With r²SCAN, we obtain for a strontium-for-yttrium substitution in cubic yttrium(III) oxide (Ia-3) (on the 8a site with 6 O neighbours at a mean 2.28 Å) a QTAIM charge of the Sr atom with the defect in the -1 charge state of 1.57 e. With r²SCAN, we obtain for a strontium-for-aluminum substitution in cubic aluminium arsenide a QTAIM charge of the Sr atom with the defect in the +1 charge state of 1.40 e and a QTAIM charge of the Sr atom with the defect in the -1 charge state of 1.37 e. With r²SCAN, we obtain for Sr on Zn's site in wurtzite ZnO (P63mc) a QTAIM charge of the Sr atom with the defect in the 0 charge state of 1.53 e. Calculations on a top Sr atom (originally bonded to 7 F) carrying 1 py (py = pyridine) on (111)-oriented SrF2 surface (1.29 nm² cell) with r2SCAN+rVV10 yield an atomic charge of Sr from Bader analysis of 1.72 e, a total Bader charge of the ligands of 0.02 e, an outward relaxation of the Sr atom of 0.09 Å, a smallest bond length linking the strontium atom to the surface of 2.51 Å and a no. of Sr-surface bonds left of 7. Calculations on a strontium-for-zirconium substitution in ZrO2 (zirconium oxide) (Pca21) with r²SCAN (remark: this charge state isn't settled) yield a QTAIM charge of the Sr atom with the defect in the +2 charge state of 1.61 e and a QTAIM charge of the Sr atom with the defect in the +1 charge state of 1.60 e.